Calculated properties

When one impact of a neutral 25 eV Ar atom on hydroxylated monoclinic HfO2(-111), with 2.3 terminal OH and 2.3 bridging OH per nm², after 4.6 exchanges per nm² of OH for F (incident along the normal, on a line that passes 1.81 Å from O 0.2 Å below the top and 0.91 Å from O 1.0 Å below the top, slab at 0 K, depths below the host's highest atom, negative above it) is calculated with r2SCAN molecular dynamics (remark: one trajectory, not a mean), the projectile depth at 45.9 fs is 0.02 Å, the projectile depth at 87.1 fs is -0.86 Å, the projectile depth at 120 fs is -2.16 Å, the projectile depth at 135 fs is -2.78 Å and the projectile depth at 165 fs is -4.02 Å.
We ran HSE06 ΔSCF on r2SCAN+rVV10 geometries on a surface O atom (bonded to H and Si, and to Zr of the adsorbate; level with the adsorbate-free surface's top heavy atom) beside reacted Zr(OiPr)4 (turned into C12H29O4Zr (with H from the slab, on O)) on α-cristobalite SiO2(101) surface with 4.9 single silanol groups per nm² (areal coverage of 0.61 per square nanometer) (remark: its lab check passed, but had no case like this; other products may be lower) and found that its O 1s binding energy (referenced to the vacuum level of the adsorbate-free surface, calibrated to one measured line) is 538.89 eV and its O 1s chemical shift referenced to the substrate's own O 1s line is 0.93 eV.